First-principles data

* Ta3AlC2 (P63/mmc), zirconium dopant on a tantalum site (3-fold site), 1 of 24 replaced: DFT (PBEsol) average DOS within approximately ±0.4 eV of the Fermi level 0.240 states/eV per atom
* Ti2W (P-3m1), neutral vacant titanium site, calculated in a cell of 27 atoms: DFT (PBEsol) average DOS within approximately ±0.4 eV of the Fermi level 1.375 states/eV per atom
* SnGe2Si4 (P1), gallium dopant on a germanium site (site 3 of 4), 1 of 8 replaced: DFT-LDA average DOS within approximately ±0.4 eV of the Fermi level 0.096 states/eV per atom
* CuPS (Pnma), neutral sulfur interstitial, calculated in a cell of 24 atoms: DFT-LDA average DOS within approximately ±0.4 eV of the Fermi level 0.095 states/eV per atom